Calculated properties

Compound, Symmetry, Case, Theory, Result
CdBeSe2, "Cm, No. 8", lattice parameters set to MgBeSe2 values, r2SCAN meta-GGA, mean distance to the nearest neighbour 2.309 Å; mean distance from the Cd site to its 4 nearest neighbours 2.599 Å
NbPt3, "Pm-3m, No. 221", lattice parameters set to NbCo3 values, r2SCAN meta-GGA, mean distance to the nearest neighbour 2.547 Å; mean distance from the Pt site to its 12 nearest neighbours 2.547 Å